Calculated properties

| formula | symmetry | case | method | remark | calculated bandgap energy [eV] | lab value |
|---|---|---|---|---|---|---|
| Ti6C | P-31m | - | HSE12s | - | 0.00 | - |
| ZrTiTe4 | P2/m | - | mBEEF | - | 0.00 | - |
| Fe7Ni | Pmmm | -2.25% biaxial strain in the (001) plane, other dimensions held | HSE06 | - | 0.00 | - |
| Sn5SSe5Te4 | P3m1 | +2% biaxial strain in the (0001) plane, other dimensions held | HSE06+D3(BJ) | - | 0.00 | - |
| CaCu2O3 | Pmmn | - | r2SCAN | - | 0.00 | - |
| C4S6 | P21/c | -3% biaxial strain in the (010) plane | DD-RSH-CAM | - | 3.26 | - |
| Pt3Co4Ge4 | P3m1 | - | r2SCAN | - | 0.00 | - |
| Pb3SSe2 | P-3m1 | -0.75% biaxial strain in the (0001) plane | PBEsol0 | - | 1.07 | - |
| GeF4 (germanium tetrafluoride) | C2/c | - | B3LYP | - | 8.40 | - |
| Ag4InGa5 | Cm | - | PBEsol | - | 0.00 | - |
| MnZnF4 | Pnc2 | - | HSE06 | not the ground state | 3.84 | - |
| Zr2TiS4Se2 | P3m1 | +3% uniaxial strain along [11-20] | TASK | - | 0.35 | - |
| HfWNbC3 | P3m1 | on the lattice of TiWNbC3 | WC | - | 0.00 | - |
| Ga2Zn2O5 | P-3m1 | - | TASK | - | 3.24 | - |
| Al2Se3 | I41md | - | WC | - | 2.51 | Al2Se3 (wurtzite, P63mc): band gap = 3.1 eV (298 K) |
| C6HBr2N3O6 | C2 | - | HSE06+D3(BJ) | - | 3.74 | - |